Simulation summary

Calculations on O2* → 2 O* on O-precovered Rh(111) (11.9 O/nm²) (lateral cell area: 1.01 nm²) with optB88-vdW//rev-vdW-DF2 (remark: not checked against measurements) yield a reaction energy at infinite separation of the adsorbed species of -1.45 eV. Calculations on N on O's site in amorphous In-Ga-Zn oxide (In:Ga:Zn = 2:3:1) (at an O site originally bonded to Ga at 1.95 Å, Ga at 2.12 Å, In at 2.13 Å, In at 2.30 Å, Fermi level at the conduction band minimum, against ½N2 and ½O2) with HSE (remark: a learned potential made the glass; not checked against measurements, and a related check on crystals missed; one site in one model) yield a defect formation energy E^f[X^q] for q = +1 of 5.55 eV and a defect formation energy E^f[X^q] for q = -1 of 3.58 eV. Calculations on the gas-phase dissociative ionization e⁻ + H2NCH2CH2NH2 → NH2CH2CH2NH + H⁺ + 2 e⁻ (parent molecule: ethylenediamine) with r2SCAN-D4//ωB97X-D3(BJ) yield a thermodynamic threshold energy at 0 K of 17.57 eV. With rev-vdW-DF2, we obtain for the band of the Si-Si stretch of SiH3 bonded to Si (mixed with the motion of the slab's own bonds; one mode per cell) at the reacting site after the step Si2H6(g) → SiH3* + SiH3* (at the two atoms of one dimer (bare Si and bare Ge)) on Si(001)-(2×1) slab with the remaining surface sites passivated by hydrogen (A_cell = 2.4 nm²) (remark: not checked against measurements; the product may have lower forms) an IR intensity per cell from the dynamic dipole normal to the surface of 0.0 km/mol. With LAK on r2SCAN geometries, we obtain for an In atom (neighbours O at 2.03, 2.16, 2.28, 2.34 and 2.38 Å; H at 1.87 Å; nearest metal In at 3.17 Å; 1.87 Å from the defect) at interstitial H (charge -1; as H on metal; nearest metals In at 1.9 Å, In at 1.9 Å, Ga at 2.8 Å, Ga at 2.9 Å and In at 3.2 Å) in amorphous In-Ga-Zn oxide (In:Ga:Zn = 4:2:3) (remark: such values missed their lab check, which had only other elements; a learned potential made the glass; usually not the lowest form at this charge; the sign means little, as η is near 1) a QCC C_Q for In-115 of -192 MHz and an EFG asymmetry parameter η of 0.93. Calculations on an O atom (neighbours Zn at 2.05 Å (which has 4 O), In at 2.06 Å (4 O), In at 2.16 Å (6 O), In at 2.24 Å (5 O)) in In-Zn-O in the amorphous phase (In:Zn at. ratio 2:1) (no defects, quench #1) with LAK ΔSCF on r2SCAN geometries (remark: not checked against measurements; a learned potential made the glass) yield a XPS chemical shift ΔE_b of the O 1s level relative to its mean in the defect-free film of 0.31 eV. Calculations on a Si dangling bond (backed by three Si) near the interface of HfO2 on Si(001) (0.7 Å into the Si from interface 2, the lower (001) face of Si against HfO2, total charge 0, reaction: Si• + H2O → Si-OH + H) with LC-ωPBE (remark: one path at one site in one model; the molecule starts bonded to another atom; the released atom ends up bonded, not free; an end point may not be fully relaxed; not checked against measurements) yield an E_IS − E(DB⁰) − E(H2O, gas) of -0.63 eV. With PBE0-D3(BJ) on r2SCAN+rVV10 geometries, we obtain for the reaction Si-H + HCl → Si-Cl + H2 of one molecule with one Si-H bond in hydrogenated amorphous silicon carbide (a-SiC:H, 42 at.% H, Si40C44H60 cell) (single 1.48 Å bond chosen as typical, d(Si–H) = 1.48 Å and d(Si–C) = 1.92, 1.93, 2.03 Å at the attacked Si, leaving H coordinated to 1 Si) (remark: the glass is a bond-switching model) a computed HOMO–LUMO gap at Γ of the initial molecule-free cell of 4.47 eV, a computed Γ-point electronic gap of the cell in the initial state (molecule in place, not yet reacted) of 4.47 eV, a computed zone-center band gap of the transition-state supercell of 3.65 eV and a computed Γ-point band gap of the product supercell of 4.46 eV. Calculations on the gas-phase dissociative electron attachment e⁻ + TiMeCl3 → TiCl3 + CH3⁻ with CCSD(T)//ωB97X-D3(BJ) (remark: not checked against measurements; some of this molecule's thresholds have a large triples correction) yield a thermodynamic threshold energy at 0 K of 2.31 eV. With ωB97M-V/SMD//B3LYP-D4, we obtain for the second intermediate in the aqueous cleavage of the Si-Si bond of Si(SiH3)(CH3)(OH)-SiH3 (a cluster model of silicon with carbon) by F⁻ (3 further explicit waters, etchant at 1 mol/L, associative path; at this point: with the bond broken and a new group on the center) an IAO charge on the central Si atom of 1.44 e, a q_IAO(leaving Si) of -0.23 e and a WBI(Si–F, new bond) of 0.58. With transition-state theory on r2SCAN+rVV10, we obtain for the reaction RuO2(OH)(μ-O)* + H2 → RuHO(OH)2(μ-O)* on methylated amorphous SiO2 (a model of SiOCH), with 2.8 Si-CH3 and 1.4 OH per nm², carrying the product of C-H* + RuO4 → C-(RuO4·H)* (1.45 nm² slab cell, gas phase at 10 Pa) (remark: not checked against measurements; one patch of a glass that a learned potential made; the product can fall back, so it assumes a further step that takes 1 s; the slab may have a lower form) a common logarithm of the net per-site reaction rate in s⁻¹ at 150 °C, competition from other reactions ignored of -10.4, a common logarithm of the net per-site reaction rate in s⁻¹ at 250 °C, competition from other reactions ignored of -7.9, a common logarithm of the net per-site reaction rate in s⁻¹ at 350 °C, competition from other reactions ignored of -6.3 and a common logarithm of the net per-site reaction rate in s⁻¹ at 450 °C, competition from other reactions ignored of -6.0. Calculations on CH3CH2CH2CH3 adsorbate on Ru/Si-terminated RuSi(110) in the CsCl structure with rev-vdW-DF2 yield a C–C bond distance in the adsorbate of 1.52 Å. Calculations on Ni-site Mo in amorphous Ni50Ta50 (sample mean, one value per site) with r²SCAN (remark: not checked against measurements; a learned potential made the glass; only 2 sites gave a value) yield a formation energy of the substitutional atom, bulk Mo and Ni references of 1.10 eV. With HSE, we obtain for a Ta interstitial defect (Ta_i) in monoclinic HfO2 (charge +2, spin 1/2, about C1 symmetry, nucleus: O with 4 Hf at 2.13 to 2.25 Å, 3.37 Å from the atom with the most spin) a smallest-magnitude principal value of the ¹⁷O hyperfine tensor of -8.16 MHz, an oxygen-17 hyperfine interaction tensor eigenvalue with the middle absolute value of -8.32 MHz, a ¹⁷O HFC principal value A_ii (greatest in magnitude) of -15.8 MHz and an A_iso^core(¹⁷O) of 1.59 MHz. Calculations on gaseous RhClBr (name: bromochlororhodium) with ωB97M-V//ωB97X-D3(BJ) yield a spin multiplicity of the ground state of 4. Calculations on an H atom (neighbours Ga at 1.69 Å (which has 4 O), In at 2.23 Å (4 O); nearest O at 2.56 and 2.69 Å) at an O vacancy holding one H (charge 0; as H on metal; the missing O was bonded to 2 In, 1 Ga and 1 Zn; nearest metals In at 1.7 Å, Zn at 1.9 Å, Ga at 2.5 Å, In at 2.7 Å and Zn at 3.9 Å) in amorphous In-Ga-Zn oxide (In:Ga:Zn = 1:2:1) with HSE06 on r2SCAN geometries (remark: a learned potential made the glass; this form is never the stable one in HSE06) yield a s-orbital spin population in the atom's PAW sphere of 0.035 electrons. Calculations on an O atom (bonded to 3 Hf at 2.10 to 2.21 Å and 1 Ti at 2.23 Å; 2.1 Å into the monoclinic HfO2(010) from the electrode's outer plane) in a stack of TiN(001)/monoclinic HfO2(010)/TiN(001) capacitor with LAK ΔSCF on r2SCAN geometries (remark: atoms' shifts narrowly missed their lab check; one small model of the interface; the stack has a lower, rebuilt form; the shift's zero is unsure by a few tenths of an eV) yield an O 1s core-electron binding energy shift (ΔCEBE), zeroed at the mean 3 to 5.5 Å from the metal in the monoclinic HfO2(010) layer of 0.23 eV. Calculations on Ti impurity at the hcp Ru (11-24)[1-100] symmetric tilt GB (substitutional at Ru site, 3.1 solute atoms/nm²) with r2SCAN + Landauer transport (remark: this method missed its lab check on pure metals' clean boundaries; may not be converged) yield a solute contribution to the specific grain boundary resistance of -0.048 fΩ m², a RA of 0.695 fΩ m², a 1 − T̄ (T̄ = mean electron transmission probability) of 55.0 % and a Landauer conductance per unit area of 0.7919 ×10¹⁵ S/m². With scalar-relativistic CCSD(T), we obtain for an isolated neutral Ca–V atom pair (lowest state found, referenced to the free atoms) (remark: not checked against measurements; less sure, as one determinant describes the pair poorly) a pair potential V(r) at r = 1.6 Å of 6.643 eV, a pair potential V(r) at r = 1.8 Å of 3.245 eV, a pair potential V(r) at r = 2 Å of 1.782 eV and a pair potential V(r) at r = 2.2 Å of 1.085 eV. With transition-state theory on HSE06-D3(BJ)//r2SCAN+rVV10, we obtain for the reaction Mo(NtBu)2(NMe2)* + H2 → MoH(NtBu)2* + HNMe2 on AlN(0001), with NH2 on three in four of the top Al atoms and NH3 on the rest, carrying the product of N-H* + Mo(NtBu)2(NMe2)2 → N-Mo(NtBu)2(NMe2)* + HNMe2 (1.00 nm² cell, gas at 10 Pa) (remark: not checked against measurements; the adsorbed and transition states count from slightly different forms of the surface; the polar slab has an unscreened field; the precursor's own reaction is doubtful; the reference surface relaxed to a lower form) a common logarithm of the net per-site reaction rate in s⁻¹ at 150 °C, competition from other reactions ignored of -17.7, a common logarithm of the net per-site reaction rate in s⁻¹ at 250 °C, competition from other reactions ignored of -13.8, a common logarithm of the net per-site reaction rate in s⁻¹ at 350 °C, competition from other reactions ignored of -11.2 and a common logarithm of the net per-site reaction rate in s⁻¹ at 450 °C, competition from other reactions ignored of -9.3. Calculations on gaseous Zr(CF3)(OMe)2 (name: dimethoxo(trifluoromethyl)zirconium) with ωB97M-V//ωB97X-D3(BJ) (remark: not checked against measurements) yield an adiabatic EA (anion rearranges during geometry optimization) of 2.97 eV. With ωB97X-D3(BJ), we obtain for gaseous ZnCl2 (name: zinc dichloride) a harmonic wave number ν̃ of vibration 1 of 4 in order of increasing energy of 107 cm-1, a harmonic wave number ν̃ of vibration 2 of 4 in order of increasing energy of 107 cm-1, a harmonic wave number ν̃ of vibration 3 of 4 in order of increasing energy of 362 cm-1 and a harmonic wave number ν̃ of vibration 4 of 4 in order of increasing energy of 517 cm-1. Calculations on the transition state for diffusion of S into the Al-terminated θ-CuAl2(001) surface (1.4 S atoms/nm², between its most stable site on the surface and that 2.15 to 5 Å deep) with rev-vdW-DF2 yield a Δz of S from the topmost clean-surface atoms (positive outward) of -2.73 Å, a d_min(S–Al) of 2.35 Å, a d_min(S–Cu) of 2.55 Å and a Bader charge on S of -1.72 e. Calculations on the gas-phase dissociation AsHF → AsF + H with B2GP-PLYP-D3(BJ)//ωB97X-D3(BJ) (remark: not checked against measurements) yield a dissociation energy at 0 K of 2.70 eV. With HSE06-D3(BJ)//r2SCAN+rVV10, we obtain for the reaction Ni(Me2amd)* + Cl* → Ni vacancy + NiCl(Me2amd)(g) (Me2amd = N,N'-dimethylacetamidinate) at a top Ni atom (originally bonded to 5 Cl) on NiCl2(10-14) slab (A = 1.44 nm² per surface cell) (remark: not checked against measurements) an energy required for desorption of the etch product of 3.26 eV. Calculations on an O atom (neighbours Zn at 1.98 Å (which has 4 O), Zn at 2.00 Å (4 O), Zn at 2.06 Å (4 O), Zn at 2.09 Å (4 O)) in In-Zn-O in the amorphous phase (In:Zn at. ratio 1:3) (defect-free, melt-quenched sample 1, broadened by 1 eV, energy scale aligned to the experimental peak of ZnO) with r2SCAN with a full core hole (remark: such values missed their lab check; a learned potential made the glass) yield a X-ray absorption onset E_onset at the O K edge (0.25 Mb criterion) of 532.03 eV, an intensity-weighted mean energy of the O K-edge absorption (528–548 eV) of 538.34 eV, an O K-edge XAS peak position (1st of 3 peaks) of 534.2 eV, an O K-edge photoabsorption peak location (no. 2 of 3) of 539.0 eV and an O K-edge absorption peak energy (3rd of 3 peaks) of 543.6 eV. Calculations on an O atom (bonded to 3 In; 2.86 Å from the defect) at an O vacancy holding one H (charge -1; as H on metal; the missing O was bonded to 4 In; nearest metals In at 2.2 Å, In at 2.4 Å, In at 2.5 Å, In at 2.6 Å and In at 2.6 Å) in amorphous 10:1:1 indium-gallium-zinc oxide with r²SCAN (remark: not checked against measurements; a learned potential made the glass; it may ionize in a larger cell; metals trap two of the electrons, and in HSE06 such forms are almost never as stable as charge +1; without the cell's charged background, about 0.2 eV higher per unit of positive charge; with the core hole its sign may differ) yield an O 1s XPS binding energy shift (initial-state approximation) referenced to the mean of all O sites in the defect-free film of -0.28 eV and an initial-state O 1s core-level binding energy shift relative to the same atom in the defect-free structure of -0.28 eV. With CCSD(T)//PBE0-D3(BJ), we obtain for the gas-phase reaction GeF2Cl2 → GeFCl2 + F an enthalpy of bond dissociation at 298 K of 513.0 kJ mol⁻¹. Calculations on the removal of one surface atom as W(g) on bare W(110) following oxygen adsorption, 1.2 × 10¹⁴ cm⁻² O added (A = 0.85 nm² per surface cell) with RPBE//r2SCAN+rVV10 (remark: not checked against measurements; an upper bound) yield a removal energy at the easiest site found, with any ligands taken from the surface of 8.77 eV. Calculations on the reaction O-H* + Ru(EtCp)(NC4H4) → O-Ru(EtCp)* + pyrrole (Ru(EtCp)(NC4H4) = (ethylcyclopentadienyl)(pyrrolyl)ruthenium) on amorphous Al2O3 with 7.2 OH per 100 Å² of surface (slab cell with a surface area of 1.11 nm²) with ωB97M-V//r2SCAN+rVV10 (remark: not checked against measurements; one patch of a glass that a learned potential made; the slab has a lower form) yield a final-state energy with products adsorbed, relative to reactants at infinite separation of -0.48 eV, an overall energy change of reaction from isolated reactants to isolated products of -0.25 eV and a desorption energy E_des of the gas-phase product of 0.23 eV. Calculations on Mg on Ga's site next to a vacancy of O in β-Ga2O3 (C2/m) (charge 0, spin 1/2, on the O site with 3 Ga at a mean 1.91 Å and the Ga site with 6 O at a mean 2.00 Å, about C1 symmetry, nucleus: O with 3 Ga at 1.88 to 2.04 Å and 1 Mg at 2.11 Å, 4.26 Å from the atom with the most spin) with r2SCAN on HSE06 geometries (remark: this charge is never the stable one) yield a ¹⁷O nuclear quadrupole coupling e²Qq/h of -3.61 MHz and a site spin magnetisation (Voronoi-cell integration) of 0.013 electrons. With ωB97X-D3(BJ), we obtain for gaseous NbCl5(CO)⁺ (doublet, cation of: carbonylpentachloroniobium) a Hirshfeld charge q(Nb) of 0.74 e, a least positive Hirshfeld charge at a single Cl center of -0.01 e, a most positive chlorine Hirshfeld atomic charge of 0.06 e, a CO ligand charge (Hirshfeld) of 0.16 e, a net Hirshfeld spin population at the Nb site of 0.01 and a lowest Hirshfeld spin population on a single Cl atom of 0.00.